Relaxed structures from a DFT study of interstitial In near the interface of amorphous Al2O3 on amorphous InGaZn4O7

They can include metastable forms and reference structures, such as a clean host or a free molecule. Learned potentials proposed many of the starting structures, and made any amorphous part.

A periodic cell (Al104Ga22In23O310Zn88, charge +3), relaxed in HSE06:
547
Lattice="11 11 0 -11 11 0 0 0 25.5228" pbc="T T T"
Zn 3.594 15.315 0.098
O -2.38 7.727 0.185
Zn 5.104 8.636 0.246
Zn 0.617 12.419 0.173
O 5.53 14.824 0.155
Zn 2.358 17.804 0.181
Zn 0.583 1.188 0.275
Al -0.494 15.653 0.252
O -2.348 18.728 0.337
Zn 2.271 6.924 0.418
Zn -5.85 8.618 0.39
Al -0.252 4.628 0.455
Zn -0.439 7.916 0.497
O 6.952 9.635 0.538
Ga 6.644 11.419 0.489
Ga -4.344 11.476 0.503
O -3.949 9.713 0.566
Zn -0.416 18.876 0.623
In -3.389 5.788 0.693
O 3.219 8.777 0.729
O -7.714 8.922 0.761
O -5.351 15.243 0.771
In -3.654 16.579 0.966
Zn 2.649 3.542 1.12
O 5.875 7.173 1.316
O -4.972 7.172 1.407
O -7.36 12.852 1.366
Zn 8.597 13.249 1.426
O 3.002 16.603 1.447
O 2.877 5.426 1.476
Zn -2.326 13.169 1.486
O 3.967 12.841 1.623
O -0.573 1.526 1.814
O -0.503 12.524 1.838
O -3.218 3.938 2.068
O 0.876 7.618 2.124
In -3.234 8.427 2.116
In 7.687 8.378 2.144
O -4.238 12.309 2.114
O 6.861 12.306 2.081
O -0.237 15.548 2.074
O -0.157 4.528 2.227
O 0.842 18.607 2.181
In 5.724 14.156 2.264
O -3.089 14.755 2.296
Zn 4.438 6.421 2.386
Zn 4.469 17.516 2.388
O -2.38 6.548 2.546
Zn 1.321 16.698 2.526
Zn -8.608 8.903 2.565
Zn 2.428 8.925 2.608
O -9.344 10.723 2.641
In -5.152 14.217 2.552
Zn 1.316 5.785 2.725
O -2.808 17.434 2.714
Zn 10.726 10.832 2.827
Zn -0.203 10.878 2.839
O -1.459 9.366 2.938
O 1.727 10.691 2.894
Ga -8.002 11.96 2.88
Ga 3.059 11.975 3.002
O -1.488 20.299 2.973
Zn 0.333 13.847 3.109
Zn 0.265 2.762 3.196
O 4.898 15.863 3.296
O 2.221 2.586 3.536
O 4.833 4.896 3.484
Zn -0.496 7.752 3.62
O -7.21 7.919 3.607
O 3.782 7.871 3.612
O -4.061 9.545 3.628
O 6.924 9.561 3.634
In -2.073 4.812 3.662
O -6.674 11.083 3.738
O 2.193 13.481 3.731
Zn -0.412 18.787 3.706
O 4.389 11.022 3.826
Zn -4.72 11.53 3.846
In -2.026 15.803 3.758
Zn 6.299 11.621 3.851
O 5.576 13.524 4.348
O 1.966 16.484 4.418
O 1.943 5.479 4.539
Zn -5.698 8.862 4.465
Zn 5.256 8.927 4.459
O -5.513 13.482 4.469
Ga -2.359 10.008 4.583
Ga 8.605 9.98 4.588
In 3.434 14.877 4.613
O -0.809 3.35 4.734
O -0.718 14.381 4.731
In 3.381 3.868 4.769
Zn -5.238 5.702 4.84
O -0.73 11.144 4.802
O 10.269 11.156 4.77
O 0.908 8.373 4.925
Zn 5.741 5.743 4.969
O -1.031 6.271 5.018
O -1.006 17.301 5.005
O 0.948 19.418 4.985
Zn 2.608 7.347 5.117
Zn 2.616 18.331 5.085
O -3.416 5.022 5.303
O -3.344 11.408 5.33
Zn 0.906 10.287 5.442
O 7.666 11.4 5.355
O -3.415 16.015 5.405
Zn -10.151 10.316 5.525
O -4.667 7.363 5.577
O 6.354 7.399 5.63
Zn -6.754 11.527 5.642
O -2.057 8.589 5.707
Zn 4.242 11.49 5.703
In 0.354 4.814 5.781
In 0.443 15.842 5.75
O -2.041 19.607 5.752
Ga -2.886 6.859 5.911
Zn -1.565 12.554 5.938
Zn 9.401 12.551 5.927
Ga -2.878 17.871 5.941
O 4.643 15.626 6.073
O 5.043 9.749 6.204
O -5.959 9.774 6.151
O 2.407 11.234 6.232
O -8.589 11.265 6.196
In 6.434 14.204 6.19
O -6.358 15.607 6.191
In -4.561 14.221 6.266
O 1.837 3.569 6.658
In -0.294 7.894 6.665
O 1.855 14.601 6.688
In -0.283 18.908 6.715
O -7.726 7.743 6.854
O 3.263 7.736 6.88
Zn -4.399 10.824 6.894
Zn 6.605 10.806 6.913
O -5.647 12.448 7.023
O 5.36 12.453 7.015
Zn 1.542 1.654 7.123
Zn 1.545 12.691 7.055
O -2.816 13.413 7.166
O 8.175 13.439 7.152
Zn -5.637 8.178 7.259
Zn 5.365 8.166 7.291
Zn -8.151 9.61 7.412
O 0.6 17.146 7.445
O 0.571 6.128 7.456
O 0.72 9.493 7.451
Zn 2.827 9.601 7.453
O 0.724 20.531 7.475
O -0.298 1.472 7.594
O -0.279 12.479 7.596
O -2.219 6.956 7.717
O -2.185 17.964 7.744
Zn 4.691 16.125 7.958
Zn 4.704 5.107 8.063
O 6.249 15.039 8.19
Zn 2.376 17.797 8.248
Zn 2.343 6.795 8.255
O -4.737 15.017 8.28
O -4.27 9.607 8.401
O 6.747 9.612 8.436
Zn -1.308 2.854 8.549
Ga 1.974 3.855 8.533
O -5.39 6.757 8.537
Ga 1.994 14.851 8.548
O 5.627 6.75 8.572
Zn -6.752 12.193 8.584
Zn 4.243 12.194 8.587
Zn -1.277 13.856 8.557
Zn 0.05 10.845 8.661
Zn 0.027 21.859 8.694
Zn -3.971 13.34 8.842
Zn 6.994 13.373 8.817
Zn -3.708 5.622 8.865
O -7.157 10.315 8.932
O -8.421 13.148 8.923
O 2.572 13.134 8.917
Zn -3.687 16.614 8.906
Zn -0.755 5.712 8.992
O 3.853 10.312 8.952
Zn -0.725 16.712 8.99
O 3.141 16.135 9.133
O 3.108 5.129 9.159
In -2.686 8.533 9.163
In 8.326 8.53 9.188
O -2.218 4.47 9.338
O -2.188 15.466 9.346
O 0.395 3.992 9.421
O 0.417 15.011 9.44
O -1.487 10.133 9.692
O 9.508 10.141 9.723
O 2.353 7.762 9.861
O -5.307 12.393 9.947
O 5.693 12.404 9.944
O 2.351 18.767 9.853
Zn -5.303 10.236 10.082
Zn 5.697 10.247 10.099
O -2.41 13.041 10.094
O 8.565 13.046 10.088
O -0.545 7.132 10.276
O -9.822 10.987 10.274
O 1.178 10.969 10.265
O -0.538 18.143 10.271
O -3.462 7.087 10.412
Zn -5.478 7.278 10.401
Zn 5.538 7.288 10.426
O -3.449 18.083 10.44
In -8.15 9.625 10.699
In 2.855 9.62 10.714
Ga -2.417 11.369 10.835
Ga 8.567 11.386 10.853
In -8.845 12.703 10.998
In 2.15 12.696 10.99
Ga -2.577 3.678 11.115
Ga 1.092 7.274 11.068
Ga -2.554 14.68 11.12
Ga 1.1 18.276 11.068
O -6.238 8.849 11.243
Zn 3.478 16.106 11.244
Zn 3.475 5.113 11.251
O 4.767 8.847 11.264
O -3.798 10.341 11.327
Zn 0.416 4.397 11.389
Zn -0.202 9.982 11.413
O 7.193 10.354 11.358
Ga -5.571 13.477 11.392
Ga 5.406 13.476 11.401
O -4.375 14.901 11.362
O 6.605 14.899 11.353
Zn 0.423 15.403 11.406
Zn -0.205 20.998 11.433
O 3.708 14.185 11.526
O -7.267 14.192 11.581
Zn -2.015 6.953 11.728
Zn -1.989 17.955 11.741
O -1.392 4.929 11.835
O -7.522 11.326 11.836
O 3.478 11.322 11.838
O -6.054 6.152 11.948
O -1.388 15.947 11.85
O 4.953 6.14 11.96
O 1.71 5.778 12.05
O 1.199 8.815 12.059
O 1.712 16.784 12.056
O 1.203 19.824 12.05
O 0.754 2.667 12.18
O -1.21 11.417 12.197
O 9.793 11.446 12.2
O 0.737 13.658 12.167
O -1.599 8.641 12.656
O -1.59 19.647 12.666
Zn -4.533 5.305 12.776
Zn -4.511 16.31 12.781
O -2.547 2.639 12.89
O -2.531 13.635 12.869
Zn 4.736 7.843 12.994
Zn -6.276 7.854 12.982
Zn -3.256 9.576 13.015
Zn 7.751 9.57 13.031
Ga -0.808 2.005 13.148
O -5.357 12.629 13.122
O 5.636 12.63 13.135
Ga -0.803 12.98 13.133
Al -6.862 11.524 13.426
Al 4.122 11.544 13.432
O -2.995 6.23 13.607
O -2.995 17.227 13.649
Zn 0.01 8.568 13.696
Zn 0.033 19.57 13.694
Zn -1.331 5.283 13.787
Zn -1.323 16.284 13.806
O 3.009 7.538 13.882
O 3.005 18.541 13.891
Al 2.004 6.082 14.008
Zn -6.705 14.282 13.972
Al 2.001 17.086 14.031
O -4.66 8.3 14.122
O 6.331 8.283 14.148
Ga -3.881 13.432 14.085
Ga 7.105 13.436 14.112
Zn 4.304 14.269 14.075
Zn 1.6 2.66 14.155
O 2.713 4.442 14.222
O 0.233 6.654 14.238
Zn 1.575 13.693 14.155
O 2.727 15.451 14.235
O 0.218 17.666 14.242
O -6.762 9.964 14.321
O 4.226 9.986 14.337
O 3.201 12.67 14.315
O -4.811 15.07 14.338
O 6.175 15.079 14.338
O 0.219 1.25 14.423
O -0.488 3.718 14.378
O 0.206 12.246 14.426
O -7.762 12.643 14.35
O -0.483 14.713 14.386
O -3.803 10.626 14.592
O 7.209 10.599 14.615
O 1.227 9.617 14.842
O 1.238 20.62 14.848
Al 2.849 8.931 14.931
Al -3.411 7.305 14.967
Al -8.141 8.926 14.952
Al -3.414 18.304 15.002
Al -5.202 9.723 15.249
Al 5.78 9.74 15.253
Al -10.64 10.991 15.546
Al 0.36 10.992 15.551
O -3.213 12.887 15.726
O -1.933 7.812 15.832
O 7.761 12.873 15.766
O 9.707 10.425 15.947
Al -2.878 11.184 15.945
O -1.947 18.827 15.871
O 4.387 5.71 15.99
O 1.855 6.04 16.002
O -1.299 10.421 15.952
Al 8.114 11.172 15.974
O 4.357 16.733 16.009
O 1.822 17.037 15.995
Al -0.26 3.772 16.09
Al 2.976 4.437 16.105
Al 0.189 6.715 16.058
O -6.467 14.257 16.1
Al -0.275 14.755 16.104
Al 2.958 15.478 16.131
Al -5.114 15.733 16.057
Al 5.883 15.784 16.055
Al 0.177 17.706 16.07
O 1.48 3.259 16.242
O 1.48 14.279 16.245
O 4.589 14.27 16.172
O -4.139 6.368 16.25
O -4.043 17.322 16.338
O -5.724 11.094 16.526
O 5.335 11.166 16.546
O -0.899 5.417 16.575
O 3.172 8.431 16.585
O -7.809 8.456 16.611
O -0.943 16.408 16.56
O -4.554 8.93 16.714
O 6.314 8.866 16.71
Al -6.278 12.718 16.924
O -3.63 4.148 16.976
Al -1.282 8.967 16.959
O -3.669 15.096 17.033
Al -1.246 19.98 16.959
O 0.316 8.201 17.07
O -10.124 11.494 17.071
O 0.918 11.512 17.054
Al 4.836 12.791 17.103
O 0.343 19.192 17.096
O -1.174 2.86 17.208
O -1.164 13.808 17.226
Al 3.461 6.542 17.316
Al 3.512 17.537 17.405
Al 1.575 1.973 17.485
Al -2.495 5.395 17.492
Al 1.608 12.994 17.48
Al -3.09 13.463 17.515
Al 7.938 13.536 17.509
Al -2.559 16.397 17.462
O 7.736 10.962 17.717
O -3.276 11.113 17.71
Al -4.563 7.492 17.797
Al 6.436 7.481 17.846
Al 1.898 8.688 17.81
O 3.079 4.728 17.894
O -7.757 12.489 17.891
O 3.272 12.542 17.922
O 3.073 15.78 17.904
Al 1.935 19.708 17.854
Al 6.068 10.237 17.954
Al -4.924 10.308 17.978
O -4.964 13.244 18.048
O 6.152 13.327 18.231
O -5.965 6.606 18.443
O 4.988 6.62 18.387
O -3.223 6.61 18.573
O 2.36 7.196 18.576
O 2.428 18.248 18.647
O -1.544 9.467 18.655
O -3.232 17.583 18.703
O -1.541 20.358 18.67
O 1.032 2.942 18.868
O 2.188 10.043 18.86
O -8.812 10.079 18.925
O 1.092 13.95 18.872
O 8.781 12.872 19.046
O -1.811 15.59 19.004
Al -0.851 3.06 19.056
O -1.84 4.575 19.054
O 6.055 8.835 19.106
O -5.034 8.895 19.071
O -2.256 12.941 19.123
Al -0.81 14.079 19.057
Al 8.917 11.111 19.226
Al -2.064 11.177 19.234
Al 3.287 11.36 19.238
O 5.037 11.097 19.278
Al -7.718 11.412 19.338
Al 2.353 4.194 19.36
O -5.935 11.244 19.411
Al 2.491 15.153 19.39
Al -5.647 13.851 19.495
Al 5.707 14.121 19.733
Al 5.098 5.928 19.975
O -7.353 13.894 20.039
O -4.984 15.426 20.031
Al -1.014 19.377 20.021
O -4.522 4.698 20.074
O 1.042 5.276 20.079
Al -2.792 5.615 20.128
Al -5.755 5.966 20.077
O 0.705 8.435 20.148
Al -1.026 8.54 20.052
O 3.907 14.154 20.057
O 1.239 16.287 20.083
Al -2.629 16.627 20.13
Al 1.954 6.997 20.268
O 10.625 11.228 20.307
O -0.342 11.28 20.287
O 0.7 19.431 20.26
O -1.694 7.026 20.448
Al 1.165 10.175 20.442
Al 2.144 17.945 20.362
O 3.465 5.575 20.49
Al -9.866 10.165 20.476
O 7.712 10.926 20.538
Al -5.923 8.659 20.571
Al 5.064 8.655 20.553
O -3.227 10.814 20.556
O 3.654 16.646 20.684
O -1.462 17.787 20.723
O 2.444 11.446 20.805
Al 6.046 11.389 20.762
O -0.519 2.987 20.918
O 3.344 8.316 20.938
O -8.612 11.447 20.929
Al -4.85 11.377 20.934
O -0.434 14.084 20.886
O -7.636 8.354 20.977
O 5.851 7.107 21.143
O 5.788 13.07 21.149
O -5.069 13.154 21.061
O -5.065 7.189 21.19
Al 0.495 4.306 21.411
Al 0.677 15.337 21.416
O -1.822 20.097 21.438
O 5.321 10.015 21.633
Al -0.282 1.41 21.705
O -1.448 9.194 21.661
O -5.689 10.006 21.665
Al -0.299 12.511 21.66
O -3.202 16.011 21.721
Al -7.298 13.694 21.819
Al 4.094 13.715 21.849
Al -4.57 14.776 21.753
O 2.184 3.758 22.011
O -2.427 5.47 22.021
O 1.813 6.672 22.072
O 2.347 14.724 22.081
Al -1.913 7.259 22.182
Al -2.544 10.517 22.221
Al 8.349 10.509 22.18
O 1.944 17.68 22.162
Al 3.197 5.424 22.28
Al -1.773 18.545 22.278
O 1 10.05 22.389
O -6.308 15.103 22.446
O -10.195 10.219 22.509
O -1.785 12.164 22.524
Al 3.38 16.363 22.537
Al 2.292 11.385 22.612
O 9.246 12.054 22.603
Al -7.938 8.069 22.746
Al 3.001 8.108 22.706
Al -8.765 11.365 22.789
O 3.91 12.191 22.819
O 4.767 15.094 22.827
O -4.155 11.343 22.933
O -7.208 12.315 22.934
O 1.01 12.678 22.903
O 0.976 1.795 23.004
Al 5.993 7.093 23.002
O -3.283 7.862 23.041
O 6.837 11.32 23.025
O 0.14 15.816 22.989
O -0.061 4.615 23.098
O 4.208 6.779 23.082
Al -4.939 7.178 23.085
O -6.697 6.853 23.197
O -0.508 7.453 23.246
Al 5.046 10.691 23.303
O -3.734 14.273 23.276
O -3.116 18.155 23.261
O -0.382 18.655 23.277
Al -2.002 4.532 23.409
Al -0.364 9.287 23.367
O -7.662 9.815 23.436
Al -5.828 10.41 23.402
O 7.602 14.348 23.442
O 3.349 9.801 23.466
Al 7.897 12.629 23.586
Al -3.103 12.683 23.58
Al -3.097 15.999 23.578
Al 0.874 17.366 23.618
Al 0.902 6.413 23.671
Al -0.296 20.392 23.653
Al 1.578 3.445 23.809
O 8.911 9.699 23.781
Al 1.518 14.434 23.784
O -2.014 9.951 23.888
O 2.399 5.173 23.987
O 6.001 8.654 23.952
Al 6.07 15.183 24.012
O -5.15 8.826 24.091
O -4.699 16.651 24.094
O -4.359 5.822 24.215
O 2.012 7.832 24.198
O 2.416 16.188 24.151
O 1.98 18.931 24.23
In 4.566 4.66 24.608
Al 7.744 8.653 24.637
Al -3.224 8.85 24.566
O -7.772 14.026 24.692
O 2.866 13.757 24.796
Al 2.144 9.537 24.968
Al -8.786 9.566 25.004
O -8.828 11.418 24.966
O -5.89 11.373 25.002
O 5.047 11.369 25.049
O 0.33 9.461 25.062
Al -7.323 12.379 25.103
O 0.279 14.222 25.119
O -2.179 15.843 25.11
O -1.826 4.652 25.179
O 2.171 11.306 25.345
O 8.061 12.367 25.287
O -2.988 12.487 25.296
O 0.365 20.623 25.288
O 0.413 6.15 25.423
O 0.322 17.17 25.382
O 0.79 3.256 25.469
Al 3.604 12.354 25.474
